r²SCAN predicts that the (111) monoclinic Sr₂ErNbO₆ surface (space group #12) has a γ_surf of 1.18 J m⁻².

r²SCAN gives the (211) orthorhombic AgAlSnSe₄ surface (space group #74) (remark: may be polar) a γ_surf of 0.33 J m⁻².

r2SCAN+rVV10 predicts that the (110) surface of Sn2Nb2O7 (space group P-1) has a γ_surf of 0.62 J m⁻².

r²SCAN gives the (112) surface of BaRhPdInPb (space group P4/nmm) a γ_surf of 0.82 J m⁻².

r²SCAN predicts that the (102) orthorhombic LaTiN₂ surface (space group #59) has a γ_surf of 1.37 J m⁻².

r²SCAN predicts that the (101) tetragonal Ba₂ScInSnO₃ surface (space group #129) has a γ_surf of 0.56 J m⁻².

r2SCAN+rVV10 gives the (210) cubic CdZnIn₄Se₄S₄ surface (space group #216) a γ_surf of 0.65 J m⁻².

r2SCAN+rVV10 predicts that the (42-3) monoclinic Mg₃In₄Se₉ surface (space group #5) has a γ_surf of 0.63 J m⁻².

r2SCAN+rVV10 gives the (102) surface of Al4GeSb2Te (space group I-42m) a γ_surf of 0.79 J m⁻².

r²SCAN predicts that the (11-20) surface of Hf5InSb3 (space group P63/mcm) has a γ_surf of 1.13 J m⁻².

r2SCAN+D4 gives the (0001) surface of Bi20Se3 (space group R-3m) a γ_surf of 0.24 J m⁻².

r²SCAN predicts that the (21-30) hexagonal YRh₂ surface (space group #194) has a γ_surf of 1.89 J m⁻².